First-principles data

unrelaxed (coherent) Si₀.₅Ge₀.₅(001)-(2×1) layer with the in-plane lattice of Si, −2.0% strain, H-terminated surface, reaction H* + H* → H2(g) (recombinative desorption) at neighbouring atoms of two dimers in one row (Ge-H and Ge-H), surface cell area 2.36 nm²
functional: RPBE//r²SCAN+rVV10
remark: r2SCAN+rVV10 missed its lab check on barriers; no saddle was found; one random arrangement of the alloy
activation energy: 1.42 eV

hydrogenated amorphous silicon, with 10% H (modelled as H12Si108), one HCl molecule, at one cell's lowest site, centred 2.78 Å from the nearest atom of the undisturbed glass, closest contact H to Si 2.07 Å, at rest
functional: r²SCAN+rVV10
remark: a learned potential made the glass; for the intact gas, which may also react with the glass
highest harmonic frequency from the guest-only partial Hessian: 1570 cm⁻¹
2nd highest harmonic normal-mode frequency of the gas species with the glass network fixed: 560 cm⁻¹
3rd highest harmonic frequency of the guest (host atoms fixed): 460 cm⁻¹
harmonic wavenumber ν̃ of the 4th highest guest mode in a rigid glass matrix: 220 cm⁻¹
harmonic wavenumber ν̃ of the 5th highest guest mode in a rigid glass matrix: 130 cm⁻¹
harmonic wavenumber ν̃ of the 6th highest guest mode in a rigid glass matrix: 60 cm⁻¹